{"compound": "germanium (100)-(2×1) with a single bromine on each dimer atom", "system": "etch step (*Ge)2GeBr2 + Br(g) → (*Ge)GeBr3 + *Ge• (Br• breaking the Ge-Ge back bond; once the site has reacted with 1 Br2), in-plane supercell area: 1.28 nm2", "method": "r2SCAN+rVV10", "remark": "includes the strain of a crowded layer; one ligand starts as a bridge to another atom; other bonds change too; without the halogen atom's spin-orbit coupling", "zero-point correction to the reaction energy (from the separated reactants to the product) [eV]": 0.01}